Computed values

Cu2(NH3)4SO4 [I-4] was studied in r²SCAN, where its distance of the first peak above the first inflection equals 0.5 eV.
baryte (BaSO<sub>4</sub>) (element: O, hole: whole) was studied in r²SCAN, where its distance of the first peak above the first inflection equals 1.9 eV.